Calculated properties

a (110)-oriented ZnPd2Fe surface (space group P4/mmm) (film 3.9 angstroms in thickness) was studied in PBEsol, where its average distance from each atom to its closest neighbor equals 2.533 Å, its extent of the slab's atomic coordinates along the surface normal equals 2.159 Å and its shortest interatomic distance d_min equals 2.498 Å.